First-principles data

When substitutionally V-doped HfS2 (P-3m1, 11.1% of Hf sites, 1.7×10²¹ cm⁻³) (bulk layered structure, periodically repeated neutral impurities, r2SCAN+rVV10 lattice of the pure host, spin-orbit coupling not included) is calculated with TASK on r2SCAN+rVV10 geometries (remark: not checked against measurements), the percentage contribution of vanadium to the conduction band minimum (CBM) is 38 % and the conduction band edge spin splitting (minority minus majority) is -0.340 eV. We ran TASK on r2SCAN+rVV10 geometries on 2H-WSe2 (P63/mmc) doped on the W site to V/(V + W) = 12.5% (2.0×10²¹ cm⁻³) (bulk layered structure, periodically repeated neutral impurities, r2SCAN+rVV10 lattice of the pure host, spin-orbit coupling not included) (remark: not checked against measurements) and found that its percentage contribution of vanadium to the conduction band minimum (CBM) is 14 % and its conduction band edge spin splitting (minority minus majority) is 0.153 eV.